Q: What does r2SCAN give for Li4La3Ge4 (Immm)?
A: The ε1 at 633 nm is 8.7 and the dielectric loss factor ε″ at 633 nm wavelength is 15.

Task: estimate the r2SCAN result for orthorhombic RuCoCr2 (#47).
Answer: ε1 at 633 nm 4.4 and dielectric loss factor ε″ at 633 nm wavelength 33